Simulation summary

Crystal  Functional  Remark  n-type SBH [eV]  p-type SBH [eV]
Pm-3m LaZn(111) on Pn-3m SiC2N4(111)  r²SCAN+rVV10 with HSE06 band edges  this method failed a lab check: a barrier's change between two metals on one substrate  1.59  3.97
film of AlB2-type YSi2 (10-10) on InGaN2 (100) [wurtzite (11-20)]  r²SCAN+rVV10 with HSE06 band edges  this method failed a lab check: a barrier's change between two metals on one substrate  -0.22  1.82